First-principles data

According to DFT-r2SCAN, LaY3Pd4O10 (Pm) (+1.2% biaxial strain in the (001) plane) has a longest distance from Pd to its first shell of neighbours of 2.074 Å and a strain normal to the (001) plane of -1.327 %. According to DFT-r2SCAN, Pd2Nb (Immm, #71) has a longest distance from Pd to its first shell of neighbours of 2.827 Å. According to DFT-r2SCAN, Pd2Nb5Hf (Immm, #71) (+1% biaxial strain in the (100) plane) has a longest distance from Pd to its first shell of neighbours of 3.148 Å and a strain normal to the (100) plane of -1.600 %. According to DFT-r2SCAN, PdSbAs (Pmn2_1, #31) has a longest distance from Pd to its first shell of neighbours of 2.668 Å. At the DFT-r2SCAN level, AuPd4 (Immm, #71) (+1.5% biaxial strain in the (010) plane) shows a longest distance from Pd to its first shell of neighbours of 2.935 Å and a strain normal to the (010) plane of -2.562 %. According to DFT-r2SCAN, La2PdSi3 (Pmm2) (+3% biaxial strain in the (001) plane) has a longest distance from Pd to its first shell of neighbours of 2.439 Å and a strain normal to the (001) plane of -1.740 %. At the DFT-PBEsol level, PdSe2 (palladium diselenide) (Pbca, #61) (+1% uniaxial strain along [100]) shows a longest distance from Pd to its first shell of neighbours of 2.591 Å and a mean transverse strain of -0.439 %. According to DFT-r2SCAN, Ag5Pd (Cmmm, #65) (+0.8% biaxial strain in the (100) plane) has a longest distance from Pd to its first shell of neighbours of 2.882 Å and a strain normal to the (100) plane of -1.141 %.